MgPbO2 (space group P4mm), sheet, 2 layers
functional: rev-vdW-DF2
remark: doubtful
ionization potential: 4.35 eV

berndtite (tin(IV) sulfide) (space group P-3m1, trigonal), nanosheet, 3L
functional: HSE06@PBE
ionization potential: 7.24 eV
experiment: SnS2 (P-3m1): ionisation energy 6.54 eV

MoSeTe (space group P-3m1, trigonal), nanosheet, 4L
functional: vdW-DF-cx
ionization potential: 4.22 eV

tetragonal lanthanum orthovanadate(110) slab, 5.3 Å thick film
functional: DFT-HSE06
ionization potential: 8.15 eV

wurtzite BP (space group P63mc), (10-10) surface, 8.3 Å film
functional: DFT-PBEsol
ionization potential: 5.12 eV

collapsed tetragonal calcium iron arsenide(101) slab, 3.7 Å thick film
functional: DFT-PBE
remark: doubtful
ionization potential: 4.70 eV

InGaNAs(11-20) slab (space group P3m1, trigonal), 5.6 Å thick film
functional: DFT-PBE
ionization potential: 4.80 eV

CsI, (001) film, about 12 Å thick, with Rb for the outermost Cs
functional: rSCAN
ionization potential: 5.86 eV